Simulation summary

We ran r²SCAN molecular dynamics on the recoil ejection of Cl from the surface of aminated monoclinic HfO2(001), with 3.8 bridging NH2 and 3.8 bridging OH per nm², then modified (added HCl: 0.9 per nm²) (kick along the outward normal to the Cl atom, which has 1 Cl-Hf bond to the surface and lies 0.25 Å below the highest atom, 1.06 nm² cell at 0 K) (remark: not checked against measurements; it probably comes clear as an ion, and the cost of making it neutral is counted; from the kinematics of one elastic head-on hit from behind, so not a sputtering threshold) and found that its kinematic minimum of the He ion energy for producing the threshold recoil is 16.6 eV, its kinematic minimum of the Ne ion energy for producing the threshold recoil is 6.54 eV, its kinematic minimum of the Ar ion energy for producing the threshold recoil is 6.07 eV, its kinematic minimum of the Kr ion energy for producing the threshold recoil is 7.24 eV, its kinematic minimum of the Xe ion energy for producing the threshold recoil is 9.03 eV and its minimum incident electron energy to transfer the threshold recoil energy is 89.8 keV.